Within HSEsol, GaNiRuMg (Pmmm, no. 47) is found to have a density of states within about 0.4 eV of the Fermi level of 0.270 states/eV per atom.

A neutral Zn interstitial in Ca6ZnAl (C2/m) (32-atom cell) was studied in DFT (r2SCAN), where its density of states within about 0.4 eV of the Fermi level equals 0.762 states/eV per atom.

Within DFT (PBEsol), a neutral vacant N site in TiZrN (C2/m, no. 12) (36-atom simulation cell) is found to have a density of states within about 0.4 eV of the Fermi level of 0.775 states/eV per atom.

Within DFT (r2SCAN), GaAu (Pnma, no. 62) is found to have a density of states within about 0.4 eV of the Fermi level of 0.256 states/eV per atom.

Li2CaAg2As2 (R-3m) was studied in hybrid DFT (HSE06), where its density of states within about 0.4 eV of the Fermi level equals 0.056 states/eV per atom.

Ir$_2$V$_3$Nb$_2$Zr (C2, no. 5) was studied in DFT-LDA, where its density of states within about 0.4 eV of the Fermi level equals 0.874 states/eV per atom.

VTi$_4$Zr$_2$N$_7$ (Imm2, no. 44) was studied in rMS-RPBEl, where its density of states within about 0.4 eV of the Fermi level equals 0.466 states/eV per atom.

Within BLYP, the neutral F interstitial in SnGe$_2$ (Pmm2, no. 25) (24-atom simulation cell) is found to have a density of states within about 0.4 eV of the Fermi level of 0.139 states/eV per atom.

The neutral C interstitial in ordered Ta$_{0.5}$Nb$_{0.5}$W$_3$ (Cmmm, no. 65) (32-atom simulation cell) was studied in r2SCAN+D3(BJ)-ATM, where its density of states within about 0.4 eV of the Fermi level equals 0.392 states/eV per atom.

Neutral interstitial xenon (Xe(i)) in Ru2Cl5I (Amm2, No. 38) (32-atom cell) was studied in r2SCAN+rVV10, where its density of states within about 0.4 eV of the Fermi level equals 0.562 states/eV per atom.

Zn substituting for Pd (site 1 of 4) in YNb2Pd9 (I4/mmm) (1 in 18) was studied in optPBE-vdW, where its density of states within about 0.4 eV of the Fermi level equals 0.474 states/eV per atom.

Within r2SCAN+SOC, Mo substituting for Hf in HfNb2P (Cmcm) (1 in 6) is found to have a density of states within about 0.4 eV of the Fermi level of 0.442 states/eV per atom.

Au$_3$YCa$_2$ (Cmmm, no. 65) was studied in DFT-LDA, where its density of states within about 0.4 eV of the Fermi level equals 0.607 states/eV per atom.

Na substituting for Hf in Hf2Ti2Al3 (Cmmm) (1 in 8) was studied in r2SCAN+D3(BJ)-ATM, where its density of states within about 0.4 eV of the Fermi level equals 0.634 states/eV per atom.

Substitutional Pt on the Ir site (next to 4 Ir and 4 Ni) in Ni$_5$Ir$_5$La$_2$ (Pmmm, no. 47) (1/10 substitution) was studied in DFT (PBEsol), where its density of states within about 0.4 eV of the Fermi level equals 0.944 states/eV per atom.

Substitutional Sn on the Si site in Al$_3$PdLa$_3$Si$_2$ (P31m, no. 157) (1/12 substitution) was studied in hybrid DFT (HSE06), where its density of states within about 0.4 eV of the Fermi level equals 0.383 states/eV per atom.